Computed values

At the r2SCAN+rVV10 level, a rutile cell of 16 TiO2 formula units in which 1 Lu and 1 Ta occupy Ti sites (most stable ordering identified (Cm), optimized at zero stress) (remark: not checked against measurements; the rutile cell can't hold a distortion that may lower it; 4f levels left out) shows a share of O in the valence band edge of 0.97, a share of Ti in the conduction band edge of 0.88, a share of O in the conduction band edge of 0.06 and a share of Ta in the conduction band edge of 0.06.
At the r2SCAN+rVV10 level, the Ruddlesden–Popper (RP) compound Sr4Zr3O10 (biaxially strained (001) film, ε = -2%, space group P21/c) (remark: not checked against measurements; the Ruddlesden-Popper cell can't hold tilts that may lower it) shows a share of O in the valence band edge of 0.95, a share of Zr in the conduction band edge of 0.77, a share of Sr in the conduction band edge of 0.15 and a share of O in the conduction band edge of 0.09.
According to r2SCAN+rVV10, perovskite-phase BaTiO3 with Na occupying 4 of the Ba sites and Ta occupying 4 of the Ti sites in 8 formula units (SQS (one configuration), zero-stress relaxation, space group Cc) (remark: not checked against measurements) has a share of O in the valence band edge of 0.99, a share of Ta in the conduction band edge of 0.55 and a share of Ti in the conduction band edge of 0.40.
According to r2SCAN+rVV10, NaTaO3 perovskite (biaxially strained (111) film, ε = 0%, space group P21/c) (remark: not checked against measurements; functionals give different space groups) has a share of O in the valence band edge of 0.98, a share of Ta in the conduction band edge of 0.95 and a share of O in the conduction band edge of 0.05.
According to r2SCAN+rVV10, a rutile cell of 16 TiO2 formula units in which 1 In and 1 V occupy Ti sites (most stable ordering identified (Cm), optimized at zero stress) (remark: not checked against measurements) has a share of O in the valence band edge of 0.97, a share of V in the conduction band edge of 0.59, a share of Ti in the conduction band edge of 0.24 and a share of O in the conduction band edge of 0.17.
At the r2SCAN+rVV10 level, a rutile cell of 16 TiO2 formula units in which 1 Nd and 1 Ta occupy Ti sites (most stable ordering identified (Cm), optimized at zero stress) (remark: not checked against measurements; the rutile cell is partly reconstructed; the rutile cell can't hold a distortion that may lower it; 4f levels left out) shows a share of O in the valence band edge of 0.97, a share of Ti in the conduction band edge of 0.87, a share of O in the conduction band edge of 0.07 and a share of Ta in the conduction band edge of 0.06.